Simulation summary

| crystal | system | method | remark | result |
|---|---|---|---|---|
| gaseous In(AsH3) | name: (arsine)indium | binary-encounter-Bethe (BEB) theory on G0W0 levels//ωB97X-D3(BJ) | not checked against measurements | total electron-impact ionization cross section Q_ion(50 eV) 11.4 Å²; total electron-impact ionization cross section Q_ion(70 eV) 11.2 Å²; total electron-impact ionization cross section Q_ion(100 eV) 10.3 Å²; total electron-impact ionization cross section Q_ion(200 eV) 7.76 Å²; total electron-impact ionization cross section Q_ion(500 eV) 4.49 Å²; total electron-impact ionization cross section Q_ion(1000 eV) 2.73 Å² |
| the gas-phase dissociative electron attachment e⁻ + SbH2(NEt2) → SbH2 + NEt2⁻ | - | B2GP-PLYP-D3(BJ)//ωB97X-D3(BJ) | not checked against measurements | thermochemical onset at 0 K 1.35 eV |